{"formula": "wurtzite AlN", "sg": "P63mc", "case": "Be on Al's site, charge -1", "xc": "PBEsol", "nearest-neighbor Be–N distance [Å]": 1.82, "Be–N stretching force constant for the nearest N atom [eV/Å²]": 1.6, "beryllium–nitrogen separation for the 2nd through 4th closest neighboring nitrogen atoms [Å]": 1.84, "radial force constant kr between Be and each of the 2nd to 4th closest neighbouring N atoms [eV/Å²]": 1.1}